Calculated properties

m-hafnium oxide, complex of Si incorporated on the Hf sublattice and Nb incorporated on the Hf sublattice, charge -2, spin 1/2, about C1 symmetry, nucleus: O with 3 Hf at 2.07 to 2.13 Å, 3.94 Å from the atom with the most spin
functional: hybrid DFT (HSE06)
remark: may be spin-contaminated
net p spin on the atom (in its PAW sphere): -0.019 electrons